First-principles data

SCAN predicts that Ba2IrH5 (space group #107) (remark: doubtful: it includes the strain energy of another functional's geometry) has a ΔEf of -0.68 eV/atom.
r2SCAN+D3(BJ) gives ZnAl2Se3S (space group Cm) (remark: doubtful: it includes the strain energy of another functional's geometry) a ΔEf of -1.03 eV/atom.
TPSS predicts that Mo5Si (space group Cmmm) (remark: doubtful: it includes the strain energy of another functional's geometry) has a ΔEf of -0.07 eV/atom.
PBEsol gives Hf8Ir2AgAu (space group #139) a ΔEf of -0.46 eV/atom.
mBEEF predicts that CsLi2F3 (space group I4/mmm) has a ΔEf of -3.01 eV/atom.
BEEF-vdW gives TiCu5 (space group #65) a ΔEf of 0.02 eV/atom.
HSE06 gives NaCaLaBr6 (space group #143) a ΔEf of -2.13 eV/atom.
HSE06 predicts that Mn2AlSi (space group #123) (remark: doubtful: the cells may be in different spin or electronic states, so their differences needn't come from the stated change) has a ΔEf of 0.36 eV/atom.
r2SCAN gives Ba2PbSnO6 (space group #12) a ΔEf of -2.18 eV/atom.
rev-vdW-DF2 gives InAlS3 (space group #160) a ΔEf of -0.92 eV/atom.
r2SCAN gives Ru2Al3 (space group P-3m1) a ΔEf of -0.49 eV/atom.
LDA predicts that In2Ge2O7 (space group Fd-3m) (remark: doubtful: it includes the strain energy of another functional's geometry) has a ΔEf of -1.98 eV/atom.
r2SCAN predicts that K4HClBr2 (space group #10) has a ΔEf of -1.65 eV/atom.
PBEsol predicts that BeZn3Te4 (space group #156) has a ΔEf of -0.36 eV/atom.
PET-OMat-S (machine-learned potential) gives SrCaSn2Te2S2 (space group #10) a ΔEf of -0.99 eV/atom.
HSE06 predicts that Y2SnC (space group R-3m) has a ΔEf of -0.68 eV/atom.
LDA predicts that SrCuZn (space group #129) (remark: doubtful: it includes the strain energy of another functional's geometry) has a ΔEf of -0.09 eV/atom.
PBEsol predicts that ZrAu6Al (space group #123) has a ΔEf of -0.27 eV/atom.
PBEsol predicts that ScRhGe (space group P-62m) has a ΔEf of -1.04 eV/atom.
r2SCAN gives ZrTiMoN3 (space group #44) a ΔEf of -1.37 eV/atom.
PBEsol gives Ru4CoAl5 (space group P4/mmm) a ΔEf of -0.62 eV/atom.
r2SCAN gives B5P3AsSb (space group #160) a ΔEf of -0.14 eV/atom.
PET-OMAD-S (machine-learned potential) predicts that MgHg2Te3 (space group #36) has a ΔEf of -0.35 eV/atom.
PBEsol gives Al4PAs3 (space group #115) a ΔEf of -0.47 eV/atom.
LDA gives KTl2InBr4 (space group #10) (remark: doubtful: it includes the strain energy of another functional's geometry) a ΔEf of -1.22 eV/atom.
PBEsol gives Ti2MoPd3Ge3 (space group #38) a ΔEf of -0.57 eV/atom.
PBEsol gives Sr2Mg2SiGe (space group P4mm) a ΔEf of -0.50 eV/atom.
HSE06 predicts that Mo3Rh (space group #194) (remark: doubtful: it includes the strain energy of another functional's geometry) has a ΔEf of 0.20 eV/atom.
vdW-DF3-opt2 predicts that Sr2SCl2 (space group #164) has a ΔEf of -2.55 eV/atom.
MS1 predicts that Pt6Te3Se (space group R3) has a ΔEf of -0.25 eV/atom.
LDA predicts that Al4AsTe3 (space group #139) has a ΔEf of -0.24 eV/atom.
r2SCAN predicts that Ga2S2Te (space group #109) has a ΔEf of -0.71 eV/atom.